First-principles data

compound, symmetry, case, theory, result
TmMgGa, #189, positive charge carriers (holes), HSE06, peak relaxation-time-normalized power factor at room temperature 1.8 ×10¹⁰ W/(m K² s); peak relaxation-time-normalized power factor at 600 K 4.1 ×10¹⁰ W/(m K² s); peak relaxation-time-normalized power factor at 900 K 5.1 ×10¹⁰ W/(m K² s)
cubic Pb2ScTaO6, Fm-3m, -, r²SCAN, ΔE_f -2.57 eV per atom
La₃Si₂O₇Cl₃, #4, -, r²SCAN, centre of the most intense infrared absorption band 919 1/cm; intensity of the strongest IR band 867 km/mol; sum of infrared (IR) band intensities 10507 km/mol; wavenumber of the highest-lying longitudinal polar phonon 1089 1/cm
Bi₂Sn₂Se₅, #164, -, r²SCAN+rVV10, average Bi vibrational frequency ω_av 71 1/cm; average Sn vibrational frequency ω_av 78 1/cm; average Se vibrational frequency ω_av 114 1/cm